Compound  System  Method  Remark  Nearest-neighbour Ge–O distance, charge state +2 [Å]  Ge off-site displacement, q = +2 [Å]
rutile (titanium dioxide)  Ge_Ti  r²SCAN  this charge state isn't settled  1.78  0.27